Calculated properties

crystal & system & method & remark & ΔBE(Al 2p3/2) vs. the substrate peak [eV] \\
\hline
bare α-Al$_{2}$O$_{3}$ (0001) substrate & surface Al atom (bonded to 3 O, and to Cl of the adsorbate; 0.4 Å above the adsorbate-free surface's top heavy atom; one of 3 alike) beside intact adsorbed GaCl3, adsorbate coverage of 0.73 per nm² & PBEsol ΔSCF on r2SCAN+rVV10 geometries & its lab check passed, but had no case like this & 0.48 \\